First-principles data

Within r2SCAN+rVV10, orthorhombic Ag<sub>2</sub>TeSe<sub>4</sub> [Pbam, orthorhombic] is found to have a volume-normalized absorption cross section of a small nanosphere in water (400–700 nm) of 21 μm²/μm³ and a volume-normalized absorption cross section of a small nanosphere in water (700–1350 nm) of 6.6 μm²/μm³.

Within r2SCAN+rVV10, monoclinic Hf<sub>2</sub>TaSe<sub>6</sub> [C2/m, monoclinic] is found to have a volume-normalized absorption cross section of a small nanosphere in water (400–700 nm) of 18 μm²/μm³ and a volume-normalized absorption cross section of a small nanosphere in water (700–1350 nm) of 3.1 μm²/μm³.